Relaxed structures from a DFT study of the aqueous cleavage of the Ga-P bond of Ga(OH)2(H2O)-PH2 (a cluster model of GaP) by H3PO4; 2 further explicit waters

They can include metastable forms and fragments. Learned potentials proposed many of the starting structures.

The reactants' complex (1 Ga, 13 H, 9 O and 2 P atoms, singlet), relaxed in B3LYP-D4 in a continuum of water:
25
pbc="F F F"
O 0.257 0.53 -1.996
Ga -0.57 1.648 -0.766
O -2.017 0.394 -0.324
O 0.535 1.508 0.839
P -1.34 3.808 -1.104
O -1.061 -1.722 0.69
P 0.131 -2.409 0.04
O 0.216 -1.985 -1.483
O 1.445 -2.263 0.746
O -0.152 -3.985 -0.055
O -0.637 0.069 2.683
O 2.694 0.096 0.528
H 1.113 0.864 -2.304
H -2.703 0.741 0.269
H 1.407 1.008 0.68
H 0.085 1.018 1.603
H -0.021 4.333 -1.201
H -1.49 3.631 -2.507
H -1.676 -0.497 0.078
H 0.257 -0.978 -1.669
H -1.025 -4.211 -0.417
H -0.026 -0.237 3.371
H -0.778 -0.708 2.085
H 2.286 -0.812 0.576
H 3.069 0.161 -0.364

The products' complex (1 Ga, 13 H, 9 O and 2 P atoms, singlet), relaxed in B3LYP-D4 in a continuum of water:
25
pbc="F F F"
O 0.698 2.336 1.274
Ga -0.677 1.121 1.177
O -1.273 1.047 -0.679
O -2.246 1.37 2.065
P -2.891 -1.794 -0.742
O 0.566 -1.855 -0.607
P 0.986 -1.629 0.909
O 2.46 -1.051 0.893
O 0.059 -0.555 1.518
O 0.952 -2.924 1.627
O 2.616 1.33 -0.227
O 0.862 0.403 -2.033
H 1.628 0.826 -1.566
H -1.892 0.283 -0.815
H 1.977 1.854 0.338
H -2.115 1.444 3.023
H -4.27 -2.117 -0.751
H -2.495 -2.772 -1.687
H 0.403 3.251 1.156
H -2.559 -2.547 0.411
H 0.672 -1.069 -1.209
H 2.576 -0.143 0.474
H 3.451 1.82 -0.257
H 1.011 0.488 -2.987
H -0.499 0.882 -1.305

An intermediate (1 Ga, 13 H, 9 O and 2 P atoms, singlet), relaxed in B3LYP-D4 in a continuum of water:
25
pbc="F F F"
O 2.285 0.244 -0.868
Ga 0.576 1.245 -0.804
O 3.362 0.034 1.456
O -0.3 0.398 -2.207
P 0.997 3.52 -0.626
O -1.439 -0.888 2.407
P -0.068 -0.716 1.641
O 1.054 -0.713 2.624
O 0.095 -1.956 0.668
O -0.208 0.553 0.779
O -3.395 -1.093 0.676
O -1.607 -1.698 -1.319
H -0.545 -1.956 -0.11
H 2.557 -0.217 1.985
H -1.172 -0.905 -1.758
H -0.769 1.027 -2.776
H 1.004 3.729 -2.032
H -0.38 3.843 -0.476
H -2.242 -0.935 1.79
H 2.76 0.16 0.038
H -1.711 -2.381 -1.999
H -2.866 -1.295 -0.134
H 3.636 0.901 1.792
H -3.835 -0.249 0.492
H 2.211 -0.652 -1.238

An intermediate (1 Ga, 13 H, 9 O and 2 P atoms, singlet), relaxed in B3LYP-D4 in a continuum of water:
25
pbc="F F F"
O -0.915 1.737 0.355
Ga -1.338 -0.062 0.591
O -2.775 -0.683 1.564
O -0.241 -0.02 2.348
P -2.561 -0.23 -1.765
O -0.213 -1.412 -0.114
P 1.045 -1.65 -0.968
O 1.32 -0.358 -1.843
O 2.273 -1.802 0.031
O 0.979 -2.843 -1.847
O 1.589 1.832 -0.402
O 2.32 0.301 1.668
H 0.625 1.933 -0.129
H -3.538 -0.903 1.012
H 0.739 0.099 2.198
H -0.336 -0.839 2.86
H -1.725 -0.026 -2.881
H -3.078 -1.502 -2.085
H -1.487 2.173 -0.293
H -3.659 0.575 -2.135
H 2.361 -1.062 0.698
H 1.456 0.503 -1.339
H 1.877 2.675 -0.782
H 3.042 0.544 2.267
H 2.241 1.018 0.989
